formula, symmetry, method, remark, net magnetization [μB per atom]
NiBe3Cd4Sn8P16, I-4, r2SCAN meta-GGA, -, 0.0
NdZn3V4O12, Im-3, r2SCAN meta-GGA, 4f moments left out; the magnetic order is undecided, 0.2
NdGaTe2, P21/m, r2SCAN meta-GGA, 4f moments left out, 0.0
Hf3Pd2PtGa3, P-6, r2SCAN meta-GGA, -, 0.0
Zn8InGa15O32, R-3m, r²SCANh, -, 0.0
Ti4C3N, R-3m, r2SCAN meta-GGA, -, 0.0
Li3W4O4(PO4)5, Cc, r²SCAN+U, the magnetic order is undecided, 0.1
ScTi4N, C2/c, r2SCAN meta-GGA, -, 0.0
beta-BaMo2TeO9, -, r²SCAN+rVV10, -, 0.0
orthorhombic BaPbO3, -, r²SCAN+rVV10, -, 0.0
PtGeSb, Pbca, r2SCAN meta-GGA, -, 0.0
ScCd5, Cmmm, r2SCAN meta-GGA, -, 0.0
ZrGeSi, Cmcm, r2SCAN meta-GGA, -, 0.0
MgHg2Se3, Imm2, r2SCAN meta-GGA, -, 0.0
Ba3CaGe2, Ibam, r²SCAN+rVV10, -, 0.0
GdV2O4, I41/amd, r²SCAN+rVV10, the magnetic order is undecided, 0.0
YSn3, Cmcm, r2SCAN meta-GGA, -, 0.0
Y5Ga2Sb, I4/mcm, r2SCAN meta-GGA, -, 0.0
PbSi53, F-43m, HSE06 hybrid DFT, -, 0.0
ScPd5P, P4/mmm, r2SCAN meta-GGA, -, 0.0
C11b FeAl2, -, r2SCAN meta-GGA, -, 0.0
τ-Zr2Co21B6, -, r2SCAN meta-GGA, the magnetic order is undecided, 0.9
Ag8Cu8Zn8Sn7ReSe32, I-4, r²SCAN+rVV10, the magnetic order is undecided, 0.0
Nb2PdTe6, P-31m, r²SCAN+rVV10, the magnetic order is undecided, 0.1